According to r²SCAN, La6Sb3Se2S in C2/m (uniaxial ε_[010] = +3%, ε⊥ = 0) has a density of states within about 0.4 eV of the Fermi energy of 0.478 states/eV per atom, an E_strain of 12.07 meV per atom and an axial stress under uniaxial loading (tensile positive) of 3.812 GPa. According to PBEsol, AlGa2MgCa in F222 has a cell volume per atom of 20.5 Å³/atom. According to LDA, Al2BeSiN4 in I-42m has a cell volume per atom of 9.3 Å³/atom. According to SevenNet-l3i5 (machine-learned potential), ordered Sn0.2Ge0.8S0.2Se0.8 in R3m (uniaxially strained by -1% along [0001]) has a cell volume per atom of 24.4 Å³/atom. According to r²SCAN, ScRhZn2 in I4/mmm has a crystal density of 7.628 g cm⁻³, an average nearest-neighbor distance ⟨dNN⟩ of 2.734 Å, a lattice constant a of 3.867 Å, a unit cell dimension c of 8.112 Å and an average distance from the Zn site to its 12 nearest neighbors of 2.779 Å. At the r²SCAN level, ordered SrMg0.5Zn0.5 in P4/mmm ([100]–[001] shear strain: +1.12%) shows a computed E_gap of 0.00 eV. According to PBEsol, Sn2ZnO3 in P21/m has an electron effective mass m* of 0.38 mₑ. According to PBEsol, HfRhNiCu in Pmmm has a lowest optical-branch frequency at the BZ center (negative for an imaginary mode) of 133.8 1/cm.